DFT results

HSE06 predicts that the (012) surface of Hf2MoO6 in P-1 (ending in O over O and Hf2MoO2, from the bulk band edges) has an ionization potential (IP) of 6.38 eV.
HSE06 gives the (110) face of Ba<sub>3</sub>P<sub>2</sub> in #206 (outermost layer P, subsurface 2 Ba, from the bulk band edges) an ionization potential (IP) of 3.30 eV.
HSE06 gives the (01-1) face of ordered Sb<sub>2</sub>Se<sub>2.25</sub>S<sub>0.75</sub> in #2 (outermost layer 2 Se, subsurface 2 Se, from the bulk band edges) an ionization potential (IP) of 6.00 eV.
HSE06 predicts that the (0001) face of K<sub>6</sub>Na<sub>3</sub>AlSb<sub>4</sub> in #194 (outermost layer a half layer of K, subsurface Sb, from the bulk band edges) has an ionization potential (IP) of 2.83 eV.
r2SCAN predicts that the (10-10) face of CuAuGa<sub>2</sub>O<sub>4</sub> in #187 (outermost layer AuO<sub>2</sub>, subsurface 2 Ga, from the bulk band edges) has an ionization potential (IP) of 5.20 eV.
HSE06 gives the (001) face of Rh<sub>2</sub>S<sub>3</sub> in #60 (outermost layer a half layer of S, subsurface S and Rh, from the bulk band edges) an ionization potential (IP) of 6.35 eV.
HSE06 predicts that the (10-10) face of Ga<sub>2</sub>Al<sub>4</sub>O<sub>9</sub> in #165 (outermost layer O, subsurface Al<sub>2</sub>O<sub>2</sub>, from the bulk band edges) has an ionization potential (IP) of 8.81 eV.
HSE06 gives the (10-11) face of BaGe<sub>7</sub>P<sub>12</sub> in #148 (outermost layer a half layer of Ba, subsurface Ge, from the bulk band edges) an ionization potential (IP) of 4.71 eV.
HSE06 predicts that the (010) surface of Sn2Nb2O7 in C2/m (ending in Sn over 2 O, from the bulk band edges) has an ionization potential (IP) of 5.57 eV.
HSE06 predicts that the (100) face of LiYW<sub>2</sub>O<sub>8</sub> in #13 (outermost layer a half layer of Li, subsurface O, from the bulk band edges) has an ionization potential (IP) of 8.33 eV.
HSE06 gives the (01-12) surface of Cs3Tl2Cl9 in R-3c (ending in half a plane of CsCl over 2 Cl, from the bulk band edges) an ionization potential (IP) of 7.85 eV.
HSE06 predicts that the (001) face of Sr<sub>3</sub>Ga<sub>2</sub>As<sub>4</sub> in #15 (outermost layer a half layer of Sr, subsurface GaAs, from the bulk band edges) has an ionization potential (IP) of 3.64 eV.
r2SCAN predicts that the (100) face of Cu<sub>2</sub>CdGeSe<sub>2</sub>S<sub>2</sub> in #5 (outermost layer a half layer of Cu, subsurface SeS, from the bulk band edges) has an ionization potential (IP) of 4.88 eV.
HSE06 predicts that the (100) face of CsCoCl<sub>3</sub>·2H<sub>2</sub>O in #54 (outermost layer CsCl, subsurface H, from the bulk band edges) has an ionization potential (IP) of 6.62 eV.
HSE06 predicts that the (11-20) surface plane of Ba2LaRuO6 in #148 (outermost layer half a plane of O, subsurface O, from the bulk band edges) has an ionization potential (IP) of 5.97 eV.
r²SCAN+rVV10 gives the (101) surface of As2SeS2 in P21/c (ending in half a plane of As2S2 over AsSeS, from the bulk band edges) an ionization potential (IP) of 5.59 eV.